DFT results

Formula, Space group, Case, Functional, Net moment [μB per atom]
CrCdO6I, P-31c, spins antiparallel between neighbouring (0001) planes, TASK, 0.00
MnAu2Ga, Pmmm, -, PBEsol+SOC, 0.00